With r2SCAN+rVV10, we obtain for the band of the twist of CH2 bonded to C and Si (mixed with the rock of CH3 bonded to C; the higher in wavenumber of 2 such; one mode per cell) at the reacting site after the step Si-H* + Si(nPr)Cl3 → Si-Si(nPr)Cl2* + HCl on H-terminated Si(100)-(2×1) (one H per dimer atom) (1.2 nm² cell) (remark: the product may have lower forms) a harmonic wavenumber of 1225 1/cm and a harmonic wavenumber after deuteration (H → D) of 994 1/cm. With r2SCAN+rVV10 + transition-state theory with a kT/h prefactor, we obtain for a Ga dangling bond backed by two As atoms and one O atom near the Al$_{2}$O$_{3}$ interface with the cation-terminated (001) face of In$_{0.5}$Ga$_{0.5}$As (0.5 Å into the In0.5Ga0.5As from interface 2, the lower cation-terminated (001) face of In0.5Ga0.5As against Al2O3, total charge 0, reaction: Ga• + HCl → Ga-Cl + H) (remark: one path at one site in one model; the dangling bond's spin starts on another atom; the released atom ends up bonded, not free; the products have a lower arrangement; not checked against measurements) a log10 of the reverse-reaction rate per second with zero-point vibrational energy correction, 125 °C of -0.1 and a log10 of the reverse-reaction rate per second with zero-point vibrational energy correction, 400 °C of 5.4. Calculations on the gas-phase reaction Se(NMe2)2 → SeH(NMe2) + MeN=CH2 with r2SCAN-D4//PBE0-D3(BJ) (remark: not checked against measurements) yield a ΔH_298K for the reaction of 58.2 kJ/mol. With HSE06 on r2SCAN geometries, we obtain for an In atom (bonded to 6 O; 3.19 Å from the defect) at an O vacancy holding one H (charge -1; as H on metal; the missing O was bonded to 1 In and 2 Ga; nearest metals Ga at 1.7 Å, Ga at 1.9 Å, In at 2.0 Å, In at 3.2 Å and Ga at 3.2 Å) in amorphous In-Ga oxide (In:Ga = 3:1) (remark: such values missed their lab check, which had only other elements; a learned potential made the glass; it may ionize in a larger cell; metals trap two of the electrons, and in HSE06 such forms are almost never as stable as charge +1) a ¹¹⁵In NMR quadrupolar coupling parameter C_Q of -298 MHz. With transition-state theory on HSE06-D3(BJ)//r2SCAN+rVV10, we obtain for bis(ethylcyclopentadienyl)ruthenium adsorbed on a full inhibitor layer of acetic acid (bound by AcOH + OH* → C2H3O2* + H2O; 3.4 per nm²) on amorphous SiO$_{2}$ with 4.1 OH/nm² (1.45 nm² cell, gas at 10 Pa) (remark: not checked against measurements; one patch of a glass that a learned potential made; the slab has a lower form; with estimated vibrations) a log10 of the equilibrium fractional coverage by the intact molecule at 250 °C, ignoring reactions of -7.0. Calculations on the gas-phase dissociation CH2NHMe⁺ → CH3NHCH + H⁺ (parent molecule: methylaminomethyl radical) with ωB97M-V//ωB97X-D3(BJ) (remark: not checked against measurements) yield an E$_{diss}$ at 0 K of 10.60 eV. With transition-state theory on optB88-vdW//r2SCAN+rVV10, we obtain for the reaction TiCl4 → TiCl3* + Cl* at a full inhibitor layer of acetylacetone (enol) (bound by Hacac → C5H7O2* + ½ H2; 2.5 per nm²) on bare Ru(0001) (1.57 nm² cell, gas at 10 Pa) (remark: not checked against measurements; from a constrained structure, not a true saddle; other bonds change too; the inhibitors move aside, over an unknown barrier; the top may be a constrained point on the way into the layer; with estimated vibrations) a log10 of the surface reaction rate constant relative to the adsorbed state, k in s⁻¹, T = 250 °C of 8.6. Calculations on N$_{2}$O on the unpassivated (10$\bar{1}$0) face of wurtzite ZnO (coverage 0.75 per nm², intact) with r2SCAN+rVV10 yield an adsorption energy, negative when adsorption is favourable of -0.54 eV.